Computed values

chalcopyrite copper indium sulfide (I$\bar{4}$2d), germanium dopant on a copper site, substituted fraction x = 1/8 by r²SCAN+D3(BJ) -> substitutional energy 2.8 eV
CrMo$_2$N$_4$Ru (P$\bar{3}$m1), oxygen dopant on a nitrogen site (next to 3 Mo and 3 Ru), substituted fraction x = 1/16 by hybrid DFT (HSE06) -> substitutional energy -5.4 eV
CSiTaV (P$\bar{3}$m1), nitrogen dopant on a carbon site (next to 6 V), substituted fraction x = 1/8 by DFT (PBEsol) -> substitutional energy -1.1 eV
niobium diarsenide (C2/m), cobalt dopant on an arsenic site (8-fold site), substituted fraction x = 1/24 by r²SCAN+rVV10 -> substitutional energy 3.2 eV
AsC$_2$InTa$_4$ (P$\bar{6}$m2), antimony dopant on an arsenic site, substituted fraction x = 1/4 by PET-OMAD-S (machine-learned potential) -> substitutional energy 1.5 eV
PdAu3Ag5Sn3 (P3m1), Cu substituting for Pd, 1 in 4 by DFT (PBEsol) -> substitutional energy 0.8 eV
Pt$_5$S$_4$Se$_3$Te$_3$ (P1), phosphorus dopant on a sulfur site (site 4 of 4), substituted fraction x = 1/8 by HSE06+D3(BJ) -> substitutional energy 0.4 eV
C$_5$Nb$_2$Si$_3$ (P3m1), nitrogen dopant on a carbon site (site 3 of 5), substituted fraction x = 1/20 by DFT (r2SCAN) -> substitutional energy -1.9 eV